{"compound": "Al2AgCo2", "space_group": "I4/mmm", "method": "PBEsol+DMFT", "largest long-lived d-shell local moment in the paramagnetic state [Bohr magnetons]": 0.545, "largest instantaneous d-shell moment m_inst [Bohr magnetons]": 1.458, "quasiparticle mass renormalization": 2.048}
{"compound": "spinel Ga2ZnO4", "space_group": "Fd-3m", "system": "Nb incorporated on the Zn sublattice (Nb_Zn), on 1 of 4 sublattice sites", "method": "PBEsol+DMFT", "largest long-lived d-shell local moment in the paramagnetic state [Bohr magnetons]": 1.862, "largest instantaneous d-shell moment m_inst [Bohr magnetons]": 2.081}